1. Sr3SnSe4 (Pmm2), at 300 K: r²SCAN+rVV10 median free path (heat carriers) 11 nm, median speed (heat carriers) 1.9 km/s, median lifetime (heat carriers) 5.4 ps
2. trigonal ordered LiNbSe₀.₅S₁.₅ (No. 156), at 600 kelvin: r2SCAN median free path (heat carriers) 11 nm, median speed (heat carriers) 3.0 km/s, median lifetime (heat carriers) 4.4 ps
3. Sr3MgGe2 (Ibam), at 600 K: r2SCAN median free path (heat carriers) 8.7 nm, median speed (heat carriers) 2.0 km/s, median lifetime (heat carriers) 3.8 ps
4. orthorhombic Ca₂PF (No. 59), at 300 kelvin: r2SCAN median free path (heat carriers) 16 nm, median speed (heat carriers) 3.2 km/s, median lifetime (heat carriers) 4.7 ps
5. GaGeSb (P-3m1), at 300 K: r²SCAN+rVV10 median free path (heat carriers) 220 nm, median speed (heat carriers) 2.3 km/s, median lifetime (heat carriers) 89 ps
6. trigonal Ba₂CaSe₃ (No. 164), at 300 kelvin: r²SCAN+rVV10 median free path (heat carriers) 23 nm, median speed (heat carriers) 1.8 km/s, median lifetime (heat carriers) 13 ps
7. CaIn2F8 (C2/m), at 300 K: r2SCAN median free path (heat carriers) 8.7 nm, median speed (heat carriers) 2.5 km/s, median lifetime (heat carriers) 3.0 ps
8. Ca4SbAsO (I4mm), at 600 K: r2SCAN median free path (heat carriers) 15 nm, median speed (heat carriers) 2.9 km/s, median lifetime (heat carriers) 5.0 ps